Relaxed structures from a DFT study of Si on Hf's site near the interface of orthorhombic Hf0.5Zr0.5O2(100) on amorphous SiO2

They can include metastable forms and reference structures, such as a clean host or a free molecule. Learned potentials proposed many of the starting structures, and made any amorphous part.

A periodic cell (Hf24O174Si38Zr25), relaxed in r2SCAN:
261
Lattice="11.3069 0 0 0.0483 11.343 0 0 0 25.8547" pbc="T T T"
O 9.712 7.996 -0.001
O 11.207 10.275 0.029
O 6.751 1.079 0.095
O 9.332 1.867 0.249
O 2.886 6.016 0.159
O 4.934 7.677 0.236
O 0.365 6.783 0.32
O 7.274 8.834 0.253
O 4.921 4.155 0.365
O 2.465 10.927 0.381
Zr 9.136 4.106 0.91
Zr 2.448 1.832 0.973
Hf 1.114 4.985 0.954
Hf 3.578 9.32 1.098
Zr 11.326 8.613 1.184
Zr 6.856 10.714 1.238
Hf 5.942 2.785 1.279
Zr 4.658 5.858 1.288
Hf 10.49 0.614 1.427
Hf 8.261 7.4 1.391
O 8.821 10.731 1.726
O 4.283 1.627 1.793
O 10.95 3.691 1.819
O 6.613 6.216 1.817
O 1.888 8.447 1.905
O 7.688 3.32 2.285
O 0.967 1.093 2.447
O 5.374 10.089 2.413
O 2.064 3.403 2.497
O 8.928 5.606 2.577
O 9.951 7.924 2.55
O 6.535 1.016 2.66
O 3.223 5.569 2.653
O 4.181 7.917 2.681
O 11.072 10.242 2.682
O 0.729 6.124 2.938
O 5.313 4.03 2.997
O 7.522 8.639 2.985
O 3.068 10.741 3.023
O 9.825 1.637 3.088
Zr 4.707 0.553 3.647
Zr 0.276 2.863 3.626
Zr 7.08 5.135 3.615
Zr 2.441 7.309 3.632
Zr 9.294 9.697 3.713
Hf 7.949 1.806 3.969
Hf 3.486 4.045 4.005
Hf 10.322 6.302 4.018
Hf 5.688 8.597 3.971
Hf 1.317 10.893 3.956
O 3.519 1.979 4.487
O 5.827 6.535 4.487
O 1.302 8.819 4.514
O 8.147 11.091 4.538
O 10.398 4.273 4.552
O 7.553 3.594 4.799
O 0.566 1.289 5.022
O 5.077 10.342 5.043
O 2.859 5.751 5.121
O 9.611 8.101 5.054
O 6.218 1.3 5.228
O 8.488 5.866 5.236
O 1.734 3.537 5.279
O 3.946 8.092 5.278
O 10.755 10.389 5.261
O 9.194 2.002 5.732
O 0.286 6.566 5.682
O 6.982 8.838 5.681
O 2.521 11.12 5.716
O 4.865 4.202 5.828
Zr 9.009 4.031 6.247
Zr 2.343 1.792 6.301
Zr 4.58 6.394 6.311
Zr 0.095 8.642 6.261
Zr 6.839 11.017 6.283
Hf 10.359 0.617 6.565
Hf 1.35 5.127 6.649
Hf 8.108 7.453 6.573
Hf 3.67 9.694 6.603
Si 5.462 3.261 7.034
O 6.422 6.323 7.14
O 4.37 1.999 7.201
O 10.938 4.007 7.156
O 1.937 8.631 7.165
O 8.701 10.844 7.182
O 7.119 3.451 7.383
O 0.771 1.16 7.572
O 9.882 7.923 7.637
O 3.105 5.692 7.695
O 5.376 10.247 7.665
O 11.041 10.214 7.828
O 8.742 5.572 7.867
O 4.269 8 7.881
O 1.999 3.376 7.968
O 6.604 0.989 8.116
O 0.733 6.28 8.35
O 3.063 11.027 8.308
O 9.666 1.893 8.379
O 5.101 4.085 8.448
O 7.521 8.583 8.354
Zr 0.128 2.913 8.916
Zr 6.912 5.262 8.914
Zr 2.488 7.447 8.885
Zr 9.228 9.741 8.877
Zr 4.787 0.65 9.003
Hf 1.22 10.856 9.126
Hf 10.185 6.414 9.175
Hf 5.707 8.73 9.295
Hf 7.904 1.854 9.39
Hf 3.297 4.067 9.457
O 5.689 6.643 9.702
O 1.224 8.805 9.657
O 10.31 4.378 9.852
O 3.547 2.011 10.04
O 0.633 1.243 10.075
O 8.355 11.284 10.068
O 9.598 8.168 10.236
O 7.312 3.69 10.3
O 2.683 5.865 10.308
O 5.143 10.477 10.288
O 8.377 5.997 10.404
O 10.729 10.406 10.367
O 3.884 8.229 10.559
O 6.178 1.456 10.713
O 1.573 3.576 10.665
O 11.288 6.576 11.019
O 7.013 8.976 10.964
O 4.66 4.335 11.072
O 2.262 10.855 11.106
O 9.138 2.217 11.199
Zr 0.128 8.694 11.444
Zr 2.158 1.554 11.523
Zr 9.018 4.282 11.486
Zr 4.439 6.44 11.48
Hf 9.95 0.407 11.691
Hf 8.235 7.577 11.841
Zr 6.728 10.953 11.764
Hf 1.19 5.311 11.899
Hf 5.858 3.048 12.155
O 6.376 6.42 12.169
O 1.822 8.247 12.297
Hf 3.341 9.531 12.319
O 10.838 4.022 12.535
O 0.246 1.499 12.596
O 8.445 11.131 12.676
O 2.989 5.831 12.872
O 9.886 8.201 12.892
O 3.44 0.983 12.992
O 8.768 5.824 12.995
O 10.969 10.346 12.957
O 5.151 10.396 13.138
O 6.051 1.287 13.213
O 7.409 3.844 13.219
O 4.607 7.779 13.207
O 1.867 3.292 13.288
Si 0.254 2.882 13.41
O 7.288 8.333 13.539
O 4.492 3.428 13.602
Si 6.104 7.284 13.585
Si 4.755 0.509 13.832
O 0.775 5.892 13.816
Si 10.333 9.293 14.032
Si 7.797 5.181 14.149
O 2.689 9.882 14.185
Si 3.12 3.517 14.415
Si 2.261 6.143 14.361
O 6.483 6.062 14.628
O 0.302 8.729 14.834
O 11.026 2.688 14.871
O 9.201 9.612 15.142
O 2.856 4.894 15.211
O 2.536 7.463 15.224
Si 1.869 8.947 15.2
O 4.705 0.658 15.458
O 2.821 2.353 15.504
O 8.678 4.979 15.484
O 0.347 0.286 15.976
Si 11.055 1.765 16.194
Si 4.056 1.83 16.406
O 9.508 7.349 16.447
O 9.497 1.582 16.577
O 5.023 3.144 16.559
Si 9.208 8.941 16.633
Si 9.396 5.762 16.725
O 1.781 9.563 16.716
O 10.791 5.002 17.048
Si 0.536 10.5 17.159
O 0.536 2.626 17.313
O 7.473 3.054 17.325
O 7.781 9.14 17.425
O 10.445 9.678 17.405
Si 8.687 2.153 17.848
Si 6.018 3.566 17.766
O 3.632 1.401 17.914
Si 11.072 3.803 18.12
O 8.616 5.556 18.109
O 6.078 5.142 18.162
O 0.786 0.008 18.506
O 8.096 0.891 18.647
O 9.721 3.08 18.699
Si 7.079 8.903 18.897
Si 7.324 5.795 19.014
O 5.551 2.729 19.066
O 5.469 9.062 19.186
O 0.653 4.329 19.336
O 7.305 7.367 19.297
Si 4.239 1.838 19.375
O 1.287 6.899 19.684
O 7.811 9.93 19.909
Si 8.449 0.043 19.972
Si 0.318 10.956 19.988
O 0.575 9.379 20.061
O 10.07 11.241 20.14
O 4.709 0.519 20.154
O 3.29 2.648 20.426
O 7.469 5.05 20.433
Si 1.162 5.434 20.368
O 3.098 8.727 20.414
Si 1.561 8.236 20.567
Si 4.703 8.789 20.614
O 2.628 5.09 20.921
O 1.009 0.446 21.14
O 7.935 0.897 21.213
O 5.078 4.365 21.209
Si 3.569 3.908 21.447
O 5.209 7.436 21.352
Si 4.7 0.15 21.737
Si 6.58 4.611 21.709
O 0.187 5.528 21.662
O 5.085 9.924 21.712
O 1.082 7.947 22.091
O 7.213 3.249 22.278
O 3.274 0.404 22.388
Si 7.24 1.652 22.421
Si 1.706 0.655 22.569
O 5.752 1.045 22.574
O 6.5 5.764 22.847
Si 0.466 6.628 22.828
Si 5.474 7.021 22.901
O 3.387 3.686 23.048
O 1.422 2.134 23.166
O 8.142 1.361 23.738
O 4.092 6.701 23.658
O 10.415 6.787 23.679
O 1.238 10.919 23.673
O 6.186 8.216 23.755
O 1.626 6.219 23.858
Si 2.534 2.85 24.152
Si 2.828 6.965 24.673
O 3.344 1.733 24.976
Si 7.969 1.899 25.229
O 2.648 8.49 25.181
Si 10.219 6.448 25.267
Si 5.888 8.683 25.257
Si 1.161 11.103 25.262
O 7.487 3.411 25.533
O 1.906 3.58 25.516
O 10.728 4.803 25.502
O 5.226 10.117 25.632
O 0.618 1.231 25.779
O 8.673 5.9 25.809

A periodic cell (Hf24O174Si38Zr25), relaxed in r2SCAN:
261
Lattice="11.3069 0 0 0.0483 11.343 0 0 0 25.8547" pbc="T T T"
O 11.212 10.282 0.047
O 2.9 6.029 0.136
O 6.764 1.105 0.178
O 4.957 7.698 0.226
O 7.288 8.889 0.23
O 9.342 1.903 0.26
O 0.374 6.809 0.308
O 4.92 4.158 0.369
O 2.47 10.93 0.353
Zr 2.432 1.858 0.933
Zr 9.154 4.144 0.906
Hf 1.129 5.013 0.955
Hf 3.574 9.303 1.049
Zr 11.327 8.621 1.212
Hf 5.941 2.815 1.329
Zr 4.652 5.869 1.279
Zr 6.836 10.719 1.277
Hf 10.498 0.622 1.411
Hf 8.268 7.451 1.361
O 4.268 1.638 1.748
O 10.959 3.723 1.819
O 6.623 6.251 1.792
O 8.79 10.804 1.761
O 1.899 8.445 1.877
O 7.726 3.35 2.346
O 0.958 1.11 2.444
O 5.319 10.106 2.399
O 2.077 3.417 2.457
O 8.934 5.658 2.544
O 3.191 5.588 2.623
O 9.919 7.972 2.557
O 4.189 7.93 2.677
O 11.026 10.265 2.69
O 6.462 1.07 2.788
O 0.722 6.161 2.917
O 7.492 8.714 2.946
O 5.323 4.111 2.962
O 3 10.738 2.999
O 9.834 1.657 3.073
Zr 4.539 0.518 3.58
Zr 0.314 2.884 3.622
Zr 7.095 5.241 3.561
Zr 2.459 7.339 3.637
Zr 9.25 9.731 3.75
Hf 8.034 1.816 3.931
Hf 3.481 4.071 3.991
Hf 10.332 6.337 4.01
Hf 5.679 8.661 3.999
Hf 1.24 10.906 3.992
O 3.507 2.001 4.448
O 10.357 4.273 4.501
O 5.863 6.586 4.459
O 1.251 8.811 4.473
O 8.062 11.169 4.544
O 7.359 3.613 4.862
O 0.502 1.311 5.02
O 9.602 8.112 5.046
O 2.922 5.774 5.107
O 5.12 10.467 5.053
O 1.724 3.596 5.218
O 8.496 5.859 5.202
O 3.98 8.142 5.277
O 10.717 10.411 5.269
O 6.242 1.587 5.531
O 9.182 2.05 5.71
O 4.948 4.1 5.744
O 0.273 6.544 5.67
O 7.011 8.877 5.666
O 2.446 11.069 5.708
Si 6.245 3.152 6.058
Zr 2.342 1.805 6.32
Zr 9.164 4.103 6.285
Zr 4.598 6.409 6.339
Zr 0.097 8.646 6.275
Zr 6.847 11.027 6.395
Hf 10.366 0.664 6.612
Hf 8.118 7.461 6.589
Hf 1.394 5.144 6.663
Hf 3.649 9.726 6.654
O 10.986 3.99 7.143
O 6.447 6.324 7.097
O 1.94 8.543 7.111
O 8.709 10.852 7.176
O 4.011 1.523 7.273
O 7.282 3.493 7.307
O 0.813 1.137 7.611
O 9.899 7.929 7.63
O 3.138 5.7 7.659
O 5.415 10.214 7.671
O 8.78 5.596 7.837
O 11.042 10.219 7.826
O 4.293 7.978 7.865
O 2.006 3.411 7.958
O 6.612 0.992 8.126
O 0.746 6.258 8.34
O 7.532 8.594 8.332
O 9.697 1.88 8.365
O 3.058 10.689 8.448
O 5.167 4.124 8.555
Zr 6.836 5.197 8.881
Zr 2.507 7.435 8.895
Zr 9.24 9.722 8.899
Zr 4.754 0.666 8.973
Zr 0.195 2.898 8.973
Hf 10.192 6.399 9.184
Hf 1.212 10.814 9.173
Hf 5.706 8.73 9.321
Hf 7.923 1.842 9.41
Hf 3.43 4.015 9.403
O 1.185 8.748 9.645
O 5.72 6.655 9.709
O 10.33 4.36 9.831
O 0.61 1.218 10.114
O 3.541 1.974 10.066
O 8.373 11.269 10.056
O 9.605 8.147 10.232
O 7.351 3.671 10.292
O 2.729 5.82 10.268
O 5.147 10.467 10.307
O 8.404 5.975 10.405
O 10.73 10.368 10.385
O 3.881 8.209 10.55
O 6.206 1.451 10.735
O 1.567 3.533 10.676
O 11.307 6.545 11.019
O 7.038 8.968 10.953
O 2.225 10.83 11.149
O 9.17 2.201 11.185
O 4.661 4.303 11.152
Zr 9.028 4.275 11.479
Zr 4.451 6.407 11.475
Zr 0.14 8.656 11.462
Zr 2.153 1.544 11.555
Hf 9.968 0.392 11.7
Hf 8.238 7.552 11.832
Zr 6.719 10.946 11.769
Hf 1.219 5.269 11.875
Hf 5.866 3.024 12.188
O 6.389 6.398 12.169
O 1.84 8.218 12.296
Hf 3.352 9.515 12.314
O 10.846 4.005 12.531
O 0.244 1.48 12.634
O 8.451 11.125 12.667
O 2.998 5.807 12.866
O 9.886 8.182 12.89
O 3.446 0.964 13.007
O 8.779 5.809 12.999
O 10.978 10.325 12.965
O 6.058 1.256 13.238
O 7.427 3.825 13.228
O 4.614 7.755 13.198
O 5.153 10.373 13.154
O 1.87 3.268 13.305
Si 0.249 2.876 13.426
O 7.292 8.318 13.532
Si 6.112 7.265 13.581
O 4.506 3.387 13.653
Si 4.756 0.485 13.85
O 0.78 5.864 13.796
Si 10.331 9.275 14.031
Si 7.808 5.168 14.149
O 2.689 9.862 14.18
Si 2.26 6.123 14.349
Si 3.121 3.496 14.435
O 6.493 6.047 14.629
O 0.297 8.707 14.836
O 11.006 2.694 14.886
O 9.2 9.603 15.14
O 2.853 4.881 15.214
O 2.532 7.442 15.217
Si 1.868 8.926 15.191
O 4.699 0.638 15.476
O 2.809 2.339 15.53
O 8.685 4.97 15.49
O 0.344 0.283 15.968
Si 11.046 1.757 16.2
Si 4.054 1.816 16.416
O 9.511 7.346 16.449
O 9.495 1.558 16.608
O 5.02 3.131 16.569
Si 9.213 8.937 16.631
Si 9.402 5.758 16.723
O 1.782 9.552 16.706
O 10.798 5.002 17.052
Si 0.541 10.492 17.145
O 0.53 2.616 17.321
O 7.475 3.055 17.328
O 7.788 9.141 17.428
O 10.449 9.675 17.403
Si 6.018 3.565 17.766
O 3.636 1.391 17.929
Si 8.683 2.154 17.865
Si 11.072 3.8 18.12
O 8.622 5.559 18.11
O 6.08 5.143 18.157
O 0.797 0.001 18.492
O 8.072 0.917 18.691
O 9.72 3.087 18.707
Si 7.087 8.905 18.898
Si 7.326 5.795 19.006
O 5.552 2.739 19.076
O 5.477 9.077 19.187
O 0.658 4.325 19.335
O 7.3 7.367 19.297
Si 4.244 1.843 19.38
O 1.277 6.907 19.67
O 7.823 9.927 19.915
Si 8.449 0.044 19.991
Si 0.321 10.961 19.972
O 0.571 9.384 20.061
O 10.075 11.257 20.127
O 4.717 0.531 20.17
O 3.29 2.658 20.426
O 7.473 5.044 20.424
Si 1.163 5.441 20.354
O 3.102 8.724 20.397
Si 1.564 8.241 20.551
Si 4.706 8.796 20.608
O 2.635 5.111 20.902
O 1.014 0.453 21.122
O 5.08 4.377 21.214
O 7.951 0.858 21.269
O 5.22 7.443 21.342
Si 3.567 3.925 21.434
Si 4.693 0.153 21.747
Si 6.588 4.609 21.701
O 0.19 5.535 21.652
O 5.071 9.926 21.718
O 1.098 7.952 22.081
O 7.212 3.242 22.271
O 3.265 0.41 22.395
Si 7.232 1.646 22.442
Si 1.694 0.662 22.556
O 5.743 1.043 22.594
O 6.522 5.769 22.837
Si 0.474 6.637 22.812
Si 5.494 7.024 22.886
O 3.366 3.71 23.033
O 1.402 2.144 23.147
O 4.112 6.694 23.643
O 10.426 6.809 23.669
O 6.199 8.224 23.744
O 1.215 10.927 23.66
O 8.108 1.378 23.784
O 1.633 6.217 23.842
Si 2.511 2.87 24.126
Si 2.842 6.963 24.64
O 3.323 1.751 24.948
O 2.673 8.492 25.141
Si 5.899 8.712 25.237
Si 1.159 11.104 25.248
Si 7.959 1.922 25.271
Si 10.229 6.476 25.256
O 1.888 3.6 25.494
O 10.729 4.83 25.501
O 7.476 3.433 25.586
O 5.229 10.14 25.618
O 0.612 1.234 25.762
O 8.678 5.938 25.793
O 9.726 8.028 25.849

A periodic cell (Hf24O174Si38Zr25), relaxed in r2SCAN:
261
Lattice="11.3069 0 0 0.0483 11.343 0 0 0 25.8547" pbc="T T T"
O 9.698 8.018 0.004
O 11.179 10.291 0.06
O 6.75 1.09 0.188
O 2.88 6.029 0.168
O 4.937 7.691 0.236
O 9.321 1.89 0.253
O 0.35 6.809 0.314
O 7.269 8.876 0.255
O 4.903 4.161 0.377
O 2.443 10.929 0.357
Zr 2.405 1.866 0.945
Zr 9.12 4.128 0.908
Hf 1.096 5.006 0.95
Hf 3.548 9.304 1.054
Zr 11.296 8.623 1.215
Hf 5.914 2.799 1.317
Zr 4.651 5.867 1.3
Zr 6.825 10.71 1.295
Hf 10.468 0.64 1.442
Hf 8.245 7.425 1.386
O 4.241 1.621 1.752
O 10.939 3.706 1.815
O 6.61 6.242 1.812
O 8.778 10.802 1.785
O 1.869 8.45 1.887
O 7.688 3.321 2.29
O 5.305 10.094 2.408
O 0.943 1.106 2.454
O 2.058 3.422 2.478
O 8.926 5.632 2.567
O 9.899 7.97 2.57
O 3.22 5.582 2.67
O 4.164 7.932 2.68
O 11.015 10.266 2.707
O 6.435 1.058 2.814
O 0.717 6.165 2.917
O 5.317 4.066 2.982
O 7.481 8.721 2.961
O 2.988 10.727 2.988
O 9.807 1.673 3.103
Zr 4.525 0.51 3.572
Zr 0.286 2.892 3.632
Zr 7.084 5.172 3.612
Zr 2.436 7.326 3.629
Zr 9.231 9.746 3.753
Hf 7.969 1.865 3.988
Hf 3.506 4.06 4.028
Hf 10.319 6.332 4.023
Hf 5.669 8.64 3.997
Hf 1.242 10.912 3.986
O 3.503 1.989 4.466
O 10.426 4.31 4.539
O 5.831 6.565 4.476
O 1.274 8.834 4.504
O 8.043 11.171 4.585
O 7.608 3.656 4.784
O 0.548 1.31 5.034
O 2.878 5.77 5.129
O 9.607 8.138 5.059
O 5.119 10.463 5.056
O 8.505 5.905 5.227
O 1.743 3.554 5.266
O 3.972 8.13 5.28
O 10.721 10.421 5.277
O 6.269 1.672 5.654
O 9.229 2.029 5.732
O 0.291 6.577 5.679
O 6.989 8.864 5.673
O 2.514 11.111 5.698
O 4.901 4.107 5.785
Zr 2.353 1.804 6.312
Zr 9.04 4.066 6.263
Zr 4.604 6.364 6.305
Zr 0.096 8.652 6.269
Zr 6.839 11.087 6.364
Hf 10.366 0.654 6.607
Hf 8.108 7.471 6.576
Hf 3.674 9.708 6.622
Hf 1.361 5.129 6.652
Si 5.633 2.933 6.782
O 6.439 6.303 7.111
O 1.946 8.612 7.149
O 4.287 1.858 7.179
O 10.962 3.999 7.162
O 8.689 10.863 7.207
O 7.259 3.441 7.378
O 0.812 1.142 7.593
O 9.894 7.92 7.635
O 3.154 5.652 7.689
O 5.407 10.233 7.676
O 11.041 10.213 7.835
O 2.014 3.373 7.947
O 8.754 5.579 7.858
O 4.282 7.983 7.865
O 6.581 1.022 8.154
O 5.181 3.863 8.34
O 0.754 6.27 8.34
O 7.531 8.576 8.348
O 3.071 10.93 8.341
O 9.71 1.854 8.4
Zr 6.894 5.157 8.846
Zr 0.177 2.905 8.938
Zr 2.508 7.425 8.882
Zr 9.238 9.726 8.891
Zr 4.769 0.636 9.029
Hf 1.225 10.833 9.146
Hf 10.191 6.395 9.17
Hf 5.716 8.695 9.292
Hf 7.937 1.851 9.405
Hf 3.41 4.026 9.367
O 5.685 6.575 9.653
O 1.237 8.779 9.654
O 10.329 4.358 9.845
O 3.54 1.976 10.023
O 0.624 1.218 10.099
O 8.363 11.266 10.065
O 9.611 8.143 10.231
O 7.332 3.661 10.314
O 2.727 5.817 10.264
O 5.15 10.443 10.296
O 8.394 5.965 10.393
O 10.738 10.373 10.377
O 3.9 8.192 10.54
O 1.603 3.544 10.634
O 6.192 1.426 10.734
O 7.028 8.946 10.949
O 4.702 4.29 11.029
O 11.317 6.552 11.002
O 2.275 10.841 11.114
O 9.155 2.198 11.203
Zr 4.462 6.395 11.445
Zr 0.145 8.66 11.448
Zr 2.165 1.547 11.529
Zr 9.033 4.272 11.485
Hf 9.975 0.389 11.695
Hf 8.249 7.546 11.824
Zr 6.742 10.926 11.769
Hf 1.225 5.27 11.856
O 6.393 6.395 12.148
Hf 5.886 3.019 12.156
O 1.845 8.224 12.289
Hf 3.366 9.504 12.306
O 10.858 4.002 12.52
O 0.259 1.48 12.617
O 8.463 11.11 12.671
O 3.012 5.804 12.839
O 9.894 8.181 12.884
O 3.466 0.99 12.985
O 8.783 5.808 12.995
O 10.984 10.325 12.959
O 5.159 10.383 13.141
O 6.076 1.267 13.232
O 7.433 3.824 13.22
O 4.619 7.758 13.176
O 1.88 3.278 13.277
Si 0.264 2.873 13.415
O 7.295 8.315 13.518
O 4.511 3.426 13.588
Si 6.114 7.264 13.562
Si 4.768 0.498 13.834
O 0.796 5.873 13.774
Si 10.338 9.272 14.026
Si 7.809 5.165 14.146
O 2.696 9.871 14.165
Si 2.276 6.133 14.325
Si 3.138 3.511 14.399
O 6.49 6.046 14.611
O 0.308 8.707 14.826
O 11.031 2.689 14.877
O 9.206 9.592 15.137
O 2.872 4.891 15.187
O 2.548 7.452 15.193
Si 1.878 8.934 15.179
O 4.705 0.646 15.46
O 2.83 2.353 15.492
O 8.682 4.969 15.487
O 0.351 0.283 15.972
Si 11.057 1.759 16.198
Si 4.058 1.825 16.4
O 9.514 7.338 16.451
O 9.502 1.57 16.594
O 5.031 3.135 16.558
Si 9.217 8.93 16.632
Si 9.399 5.751 16.728
O 1.792 9.553 16.696
O 10.794 4.992 17.053
Si 0.548 10.489 17.147
O 0.539 2.617 17.32
O 7.479 3.05 17.332
O 7.793 9.133 17.43
O 10.457 9.668 17.397
Si 6.02 3.555 17.771
O 3.619 1.404 17.906
Si 8.689 2.148 17.861
Si 11.076 3.795 18.125
O 8.617 5.548 18.111
O 6.078 5.131 18.171
O 0.851 11.331 18.499
O 8.081 0.903 18.675
O 9.726 3.075 18.709
Si 7.087 8.896 18.901
Si 7.326 5.786 19.017
O 5.546 2.713 19.066
O 5.476 9.058 19.19
O 0.657 4.324 19.34
O 7.307 7.359 19.301
Si 4.223 1.835 19.368
O 1.274 6.903 19.681
O 7.816 9.924 19.914
Si 8.447 0.04 19.987
Si 0.319 10.953 19.98
O 4.664 0.508 20.149
O 0.57 9.377 20.077
O 10.072 11.246 20.121
O 3.282 2.657 20.418
O 7.475 5.041 20.437
Si 1.163 5.437 20.366
O 3.1 8.719 20.405
Si 1.563 8.234 20.567
Si 4.705 8.787 20.615
O 2.638 5.107 20.906
O 1.002 0.453 21.13
O 5.084 4.358 21.213
O 7.945 0.865 21.255
Si 3.568 3.917 21.436
O 5.211 7.436 21.359
Si 4.67 0.147 21.733
Si 6.587 4.603 21.713
O 0.192 5.526 21.665
O 5.077 9.926 21.713
O 1.1 7.94 22.096
O 7.22 3.239 22.281
O 3.249 0.385 22.403
Si 7.221 1.641 22.434
Si 1.681 0.657 22.568
O 5.72 1.06 22.554
O 6.509 5.761 22.848
Si 0.469 6.627 22.829
Si 5.48 7.016 22.905
O 3.366 3.7 23.034
O 1.399 2.143 23.149
O 4.1 6.682 23.662
O 10.416 6.805 23.676
O 1.186 10.933 23.673
O 8.075 1.34 23.781
O 6.186 8.217 23.761
O 1.624 6.205 23.862
Si 2.507 2.868 24.132
Si 2.831 6.953 24.665
O 3.313 1.752 24.961
O 2.656 8.485 25.151
Si 7.938 1.906 25.264
Si 10.206 6.471 25.264
Si 5.885 8.705 25.256
Si 1.126 11.112 25.263
O 1.875 3.603 25.492
O 10.709 4.826 25.503
O 7.457 3.42 25.55
O 5.214 10.134 25.63
O 0.59 1.244 25.778
O 8.656 5.927 25.802
